Simulation summary

| Formula | Space group | System | Method | Remark | Defect formation energy [eV] |
|---|---|---|---|---|---|
| AlPt₂Hf₂Sb | Fdd2, orthorhombic | neutral vacancy on the Hf sublattice (V_{Hf}), 24-atom cell, chemical potentials of the pure elements | r²SCAN | - | 4.5 |
| Sn₂Ge₅Si₅ | P4̄m2, tetragonal | neutral Ge-on-Si antisite defect (Ge_{Si}) (next to 4 Sn), 48-atom cell, chemical potentials of the pure elements | PBEsol | - | -0.1 |
| Pb₂SrO₂Cl₂ | C2/m, monoclinic | neutral Pb-on-Sr antisite defect (Pb_{Sr}), 28-atom cell, chemical potentials of the pure elements | PBEsol | doubtful: it includes the strain energy of another functional's geometry | 3.8 |
| W₄NbTa₃ | Pmmm, orthorhombic | neutral vacancy on the Ta sublattice (V_{Ta}) (site 2 of 2), 32-atom cell, chemical potentials of the pure elements | HSE06 | doubtful: it includes the strain energy of another functional's geometry | 5.5 |
| Sn2Ge4SeTe5 | P1 | neutral Te vacancy (site 3 of 5), 24-atom cell, from the pure elements | PET-MAD-S 1.6 (machine-learned potential) | - | 1.8 |
| NbSe₂ICl | P1̄, triclinic | neutral vacancy on the Cl sublattice (V_{Cl}), 30-atom cell, chemical potentials of the pure elements | rVV10 | - | 2.9 |
| AlZr₆C₄ | P2₁/m, monoclinic | neutral vacancy on the C sublattice (V_{C}) (site 1 of 2), 44-atom cell, chemical potentials of the pure elements | HSE06 | doubtful: it includes the strain energy of another functional's geometry | 2.4 |
| Ni₃Mg | P4̄m2, tetragonal | neutral vacancy on the Ni sublattice (V_{Ni}) (16-fold site), 24-atom cell, Mg-rich growth conditions | MS-B86bl | doubtful: it includes the strain energy of another functional's geometry | 1.1 |
| Au₃MnLa₂Ge₄ | P4̄m2, tetragonal | neutral Ge-on-Au antisite defect (Ge_{Au}) (4-fold site), 30-atom cell, chemical potentials of the pure elements | SevenNet-l3i5 (machine-learned potential) | - | 1.0 |
| RhIrBaO₆ | P312, trigonal | neutral Li at an interstitial site (Liᵢ), 27-atom cell, chemical potentials of the pure elements | LDA | doubtful: it includes the strain energy of another functional's geometry | -2.8 |
| Ti5Cu3Al2 | P3m1 | neutral Ti vacancy (site 2 of 5), 40-atom cell, from the pure elements | HSE06 | doubtful: it includes the strain energy of another functional's geometry | 2.0 |
| HfTiGe2O8 | Imm2 | neutral H interstitial, 24-atom cell, from the pure elements | MACE-MPA-0 (machine-learned potential) | - | -0.5 |
| Sc3Pt2Au | P4/mmm | neutral Sc-on-Pt antisite, 24-atom cell, from the pure elements | HSE06 | doubtful: it includes the strain energy of another functional's geometry | 2.9 |
| Zn₇Ta | Fm3̄m, cubic | neutral Ta-on-Zn antisite defect (Ta_{Zn}) (next to 12 Zn), 32-atom cell, Ta-rich growth conditions | r²SCAN | doubtful | -0.3 |
| RhBi4 | C2/m | neutral Bi vacancy, 30-atom cell, Rh-rich | HSE06 | doubtful: it includes the strain energy of another functional's geometry | 0.4 |
| AlIn₃P₂As₂ | C2, monoclinic | neutral vacancy on the As sublattice (V_{As}), 32-atom cell, chemical potentials of the pure elements | PBEsol | - | 2.6 |
| CdBaOPo | P6₃mc, hexagonal | neutral Ba self-interstitial (Baᵢ), 32-atom cell, chemical potentials of the pure elements | PBEsol | doubtful | 1.6 |
| BaTeSe | Imm2, orthorhombic | neutral Se-on-Te antisite defect (Se_{Te}) (4-fold site), 36-atom cell, chemical potentials of the pure elements | rev-vdW-DF2 | doubtful: it includes the strain energy of another functional's geometry | 0.1 |
| Rh₅Ba₂Ge₄ | Fmmm, orthorhombic | neutral vacancy on the Rh sublattice (V_{Rh}) (site 1 of 3), 33-atom cell, chemical potentials of the pure elements | revTPSS | doubtful: it includes the strain energy of another functional's geometry | 1.8 |
| Ga₂In₂PAs₃ | Pm, monoclinic | neutral F at an interstitial site (Fᵢ), 32-atom cell, chemical potentials of the pure elements | PBEsol | - | -2.0 |
| ZnRh₃Nb₂ | P4/mmm, tetragonal | neutral vacancy on the Nb sublattice (V_{Nb}), 24-atom cell, chemical potentials of the pure elements | MS0 | doubtful: it includes the strain energy of another functional's geometry | 2.4 |
| ZnHgTe₂ | P1, triclinic | neutral vacancy on the Te sublattice (V_{Te}) (site 2 of 6), 24-atom cell, chemical potentials of the pure elements | PBEsol | - | 1.5 |
| HgSb2 | P-3m1 | neutral N interstitial, 27-atom cell, Sb-rich | HSE06 | doubtful: it includes the strain energy of another functional's geometry | 2.1 |
| SnGe₄SiN₈ | I4̄, tetragonal | neutral Si-on-Ge antisite defect (Si_{Ge}), 28-atom cell, chemical potentials of the pure elements | LDA | doubtful: it includes the strain energy of another functional's geometry | -2.3 |
| SnZrScC | P6̄m2, hexagonal | neutral Zr-on-Sc antisite defect (Zr_{Sc}), 32-atom cell, chemical potentials of the pure elements | TM | doubtful: it includes the strain energy of another functional's geometry | -0.4 |
| IrLa₆P₂Se₃ | P1̄, triclinic | neutral H at an interstitial site (Hᵢ), 36-atom cell, chemical potentials of the pure elements | PET-OMat-S (machine-learned potential) | - | -0.3 |
| neptunium diboride | P6/mmm, hexagonal | neutral vacancy on the B sublattice (V_{B}), 24-atom cell, B-rich growth conditions | LDA | - | 3.3 |
| Ga₃Zn₃Zr₂ | Pmmm, orthorhombic | neutral vacancy on the Zn sublattice (V_{Zn}) (site 1 of 3), 32-atom cell, chemical potentials of the pure elements | r²SCAN+SOC | doubtful: it includes the strain energy of another functional's geometry | 1.6 |
| RuTaSi | Pnma, orthorhombic | neutral vacancy on the Ta sublattice (V_{Ta}), 24-atom cell, chemical potentials of the pure elements | PBEsol | - | 3.6 |
| brownmillerite-type GaMnSr₂O₅ | - | neutral Ga self-interstitial (Gaᵢ), 36-atom cell, chemical potentials of the pure elements | HSE06 | doubtful: it includes the strain energy of another functional's geometry | 2.4 |
| AlZn₂PdPt₂Ti₃ | Amm2, orthorhombic | neutral vacancy on the Pt sublattice (V_{Pt}), 27-atom cell, chemical potentials of the pure elements | HSE06 | doubtful: it includes the strain energy of another functional's geometry | 4.1 |
| InCu₄Sb | F4̄3m, cubic | neutral Sb-on-Cu antisite defect (Sb_{Cu}), 24-atom cell, chemical potentials of the pure elements | r²SCAN+rVV10+SOC | doubtful | 1.3 |